DFT results

r2SCAN+rVV10 run on densified a-SiO2, one He atom, most stable site in a single supercell, center 3.01 Å from the nearest unperturbed host atom, shortest guest–host distance d(He–O) = 3.01 Å, static (remark: the glass is a bond-switching model) finished: harmonic wavenumber of the guest with the glass held still (highest mode) = 120 cm-1, harmonic wavenumber of the guest with the glass held still (2nd highest mode) = 100 cm-1, harmonic wavenumber of the guest with the glass held still (3rd highest mode) = 60 cm-1